Within PET-MAD-S 1.6 (machine-learned potential), Cs3RhF6 (R-3) is found to have an elastic Debye temperature of 167.0 K.

Within DFT-PBEsol, BaMgSbH (P4/nmm) is found to have an elastic Debye temperature of 253.6 K.

Within DFT-PBEsol, Nb2MoCu (P4/mmm) is found to have an elastic Debye temperature of 372.8 K.

YNi2TaO6 (R3) was studied in DFT-r2SCAN, where its elastic Debye temperature equals 464.8 K.

Ir2CuAl (P4/mmm) was studied in DFT-PBEsol, where its elastic Debye temperature equals 377.5 K.

Within DFT-PBEsol, CaSnS3 (Cmcm) is found to have an elastic Debye temperature of 341.6 K.

Ti4Ge2SnPb (P2/m) was studied in DFT-HSE06, where its elastic Debye temperature equals 263.6 K.

Within DFT-HSE06, Rb2GeSb2 (Ibam) (fixed Rb2SnSb2 cell) is found to have an elastic Debye temperature of 129.6 K.

BeCd3Se2Te2 (Pmm2) was studied in DFT-PBEsol, where its elastic Debye temperature equals 196.4 K.

LiBa2RuO6 (Fm-3m) was studied in DFT-PBEsol, where its elastic Debye temperature equals 401.2 K.

Cs2KRbTe6 (Cm) was studied in DFT-PBEsol, where its elastic Debye temperature equals 133.8 K.

Within DFT-r2SCAN, Lu5CSe4 (I4/m) is found to have an elastic Debye temperature of 280.9 K.

Within PET-OMAD-S+D3(BJ) (machine-learned potential), GaAl5P4N2 (Cm) is found to have an elastic Debye temperature of 541.7 K.

MoC (molybdenum monocarbide) (P-6m2) (fixed VC cell) was studied in DFT-r2SCAN, where its elastic Debye temperature equals 917.2 K. Experiment gives unstrained MoC (phase not stated) a Debye temperature of 620 K.

Rb2PdS2 (Cmc21) was studied in DFT-r2SCAN, where its elastic Debye temperature equals 184.2 K.

Ca3Cd2As4 (C2/m) was studied in DFT-PBEsol, where its elastic Debye temperature equals 276.9 K.

Lu2ZnGe2 (Immm) (on the lattice of Lu2ZnSi2) was studied in DFT-r2SCAN, where its elastic Debye temperature equals 319.0 K.

fcc zirconium was studied in DFT-PBEsol, where its elastic Debye temperature equals 256.9 K, its elastic constant C11 equals 147.6 GPa, its elastic constant C12 equals 54.24 GPa, its elastic constant C13 equals 85.39 GPa, its elastic constant C33 equals 116.7 GPa and its elastic constant C44 equals 49.16 GPa. As measured, Zr (phase not stated) has a Debye temperature of 290 K (5 K, calorimetric).

CdB2O4 (cadmium metaborate) (I4/m) was studied in DFT-PBEsol, where its elastic Debye temperature equals 462.6 K.

TlIrS2 (P63/mmc) (fixed CsIrS2 cell) was studied in DFT-HSE06, where its elastic Debye temperature equals 194.4 K.

Within DFT-r2SCAN, Ag2AlGaS4 (I-42m) is found to have an elastic Debye temperature of 273.3 K.

Within DFT-r2SCAN, MnNi5Al (P4/mmm) (remark: not the ground state; doubtful) is found to have an elastic Debye temperature of 385.5 K.

Zr2B3 (Cmcm) was studied in DFT-PBEsol, where its elastic Debye temperature equals 801.5 K.

Within vdW-DF-cx, KCl2 (C2/m) is found to have an elastic Debye temperature of 180.6 K.